First-principles data

Within HSE06, the Hf(Al)-Hf(Al) associate in alpha-Al2O3 (charge 0, spin 1, about Ci symmetry, nucleus: Al with 6 O at 1.83 to 1.99 Å, 2.9 Å from the atom with the most spin, mean of 2 alike) (remark: the ground state is unsure) is found to have a quadrupole coupling eQVzz/h of ²⁷Al of 2.28 MHz, a field-gradient asymmetry η of 0.33, a net spin on the atom (in its Voronoi cell) of 0.003 electrons, a net s spin on the atom (in its PAW sphere) of 0.001 electrons and a net d spin on the atom (in its PAW sphere) of 0.001 electrons.
The S(N)-Be(Al) associate in wurtzite AlN (space group P63mc, hexagonal) (charge +1, spin 1/2, about Cs symmetry, nucleus: Al with 4 N at 1.89 to 1.90 Å, 1.9 Å from the atom with the most spin) was studied in r2SCAN on HSE06 geometries, where its quadrupole coupling eQVzz/h of ²⁷Al equals 3.15 MHz and its net spin on the atom (in its Voronoi cell) equals -0.005 electrons.